Calculated properties

Crystal, System, Functional, Remark, IR intensity per cell from the dynamic dipole normal to the surface [km/mol]
Q³ α-cristobalite SiO₂(101) surface (4.9 SiOH nm⁻²), "band of the O-H stretch of weakly hydrogen-bonded OH bonded to Si (the higher in wavenumber of 2 such; one mode per cell) at the reacting site before the step Hf-O-H* + AlMe3 → Hf-O-AlMe2* + CH4 (earlier: HfCl4 binds at O-H and loses Cl as HCl, then H2O replaces the grafted group's Cl with OH, releasing HCl (three times)), simulation cell of 1.6 nm²", rev-vdW-DF2, not checked against measurements, 2.9